Q: What does rev-vdW-DF2 give for an atomic H adsorbate on the Si termination of Mo₃Si(110) after preadsorption of I to an areal density of 6.7 atoms/nm² (lateral cell area: 1.35 nm²)?
A: The minimum adsorbate–surface H–Mo distance is 1.91 angstrom.